Calculated properties

Compound; System; Theory; Remark; Result
SiH2IOH + H2O → SiH2(OH)2 + HI (gas-phase protonolysis); -; PW6B95-D3(BJ)//ωB97X-D3(BJ); the same calculation in ωB97M-V missed its lab check on activation energies; activation enthalpy at 298 K relative to the separated reactants on the singlet surface 43.1 kJ mol⁻¹
gas-phase oxidative addition NbHCp2 + NH3 → NbH2(NH2)Cp2; -; ωB97M-V//ωB97X-D3(BJ); this method missed its lab check on activation energies; 298 K activation enthalpy for the triplet channel measured from the separated-reactant asymptote 203.0 kJ mol⁻¹
gas-phase protolysis MoH2Cp2 + H2O2 → MoH(OOH)Cp2 + H2; -; ωB97M-V//ωB97X-D3(BJ); this method missed its lab check on activation energies; activation enthalpy at 298 K relative to the separated reactants on the singlet surface 198.5 kJ mol⁻¹
formation of CrO2(SiClF2)Cl from CrO2Cl2 and SiF2 via gas-phase insertion; -; PW6B95-D3(BJ)//ωB97X-D3(BJ); the same calculation in ωB97M-V missed its lab check on activation energies; activation enthalpy at 298 K relative to the separated reactants on the singlet surface 7.7 kJ mol⁻¹
Rh(Me-amd)(CO)2 + H2S → RhH(Me-amd)(SH)(CO)2 (oxidative addition, gas phase); Me-amd: N,N'-dimethylacetamidinate; r2SCAN-D4//ωB97X-D3(BJ); the same calculation in ωB97M-V missed its lab check on activation energies; activation enthalpy at 298 K relative to the separated reactants on the singlet surface 45.5 kJ mol⁻¹
the gas-phase protolysis YCl3 + HCOOH → Y(HCOO)Cl2 + HCl; -; r2SCAN-D4//ωB97X-D3(BJ); "the same calculation in ωB97M-V missed its lab check on activation energies; the saddle lies below the separated products"; activation enthalpy at 298 K relative to the separated reactants on the singlet surface -87.9 kJ mol⁻¹
GeH2I2 + HI → GeHI3 + H2 (gas-phase protonolysis); -; PW6B95-D3(BJ)//ωB97X-D3(BJ); the same calculation in ωB97M-V missed its lab check on activation energies; activation enthalpy at 298 K relative to the separated reactants on the singlet surface 150.4 kJ mol⁻¹
ligand-exchange pathway from HfH3F + SiH4 to HfH4 + SiH3F in the gas phase; -; r2SCAN-D4//ωB97X-D3(BJ); "not checked against measurements; the saddle lies below the separated products"; activation enthalpy at 298 K relative to the separated reactants on the singlet surface 100.3 kJ mol⁻¹
the gas-phase addition MoO2(acac)2 + N2H4 → MoO(NH2NH)(acac)2(OH); acac: acetylacetonate; r2SCAN-D4//ωB97X-D3(BJ); "not checked against measurements; part of the path wasn't followed, so the barrier may be higher"; activation enthalpy at 298 K relative to the separated reactants on the singlet surface 77.3 kJ mol⁻¹
gas-phase protolysis Ni(EtCp)2 + N2H4 → Ni(NH2NH)(EtCp) + EtCpH; EtCpH: 1-ethylcyclopentadiene; PBE0-D3(BJ)//ωB97X-D3(BJ); the same calculation in ωB97M-V missed its lab check on activation energies; activation enthalpy at 298 K relative to the separated reactants on the singlet surface 119.7 kJ mol⁻¹
RhF6 + CH3CH2OH → Rh(CH3CH2O)F5 + HF (gas-phase protonolysis); -; r2SCAN-D4//ωB97X-D3(BJ); the same calculation in ωB97M-V missed its lab check on activation energies; enthalpy of activation at 298 K relative to the separated reactants on the quartet path 26.8 kJ mol⁻¹
the gas-phase protolysis SiH(N(CH3)2)3 + N2H4 → SiH(N(CH3)2)2(NHNH2) + HN(CH3)2; -; PW6B95-D3(BJ)//ωB97X-D3(BJ); the same calculation in ωB97M-V missed its lab check on activation energies; activation enthalpy at 298 K relative to the separated reactants on the singlet surface 102.5 kJ mol⁻¹
ligand-exchange pathway from MoHCl3 + SiH4 to MoH2Cl2 + SiH3Cl in the gas phase; -; PBE0-D3(BJ)//ωB97X-D3(BJ); not checked against measurements; 298 K activation enthalpy for the triplet channel measured from the separated-reactant asymptote 77.3 kJ mol⁻¹
GeCl + SiCl4 abstraction channel of the gas-phase GeCl2 + SiCl3 reaction; -; PW6B95-D3(BJ)//ωB97X-D3(BJ); the same calculation in ωB97M-V missed its lab check on activation energies; activation enthalpy at 298 K relative to the separated reactants on the doublet surface -34.7 kJ mol⁻¹
ligand-exchange pathway from Ti(CH3)Cl3 + AlCl3 to TiCl4 + Al(CH3)Cl2 in the gas phase; -; PBE0-D3(BJ)//ωB97X-D3(BJ); not checked against measurements; activation enthalpy at 298 K relative to the separated reactants on the singlet surface -6.5 kJ mol⁻¹
the gas-phase protolysis IrH(PF3)4 + HCl → IrCl(PF3)4 + H2; -; r2SCAN-D4//ωB97X-D3(BJ); "the same calculation in ωB97M-V missed its lab check on activation energies; a lower saddle may exist"; activation enthalpy at 298 K relative to the separated reactants on the singlet surface 177.1 kJ mol⁻¹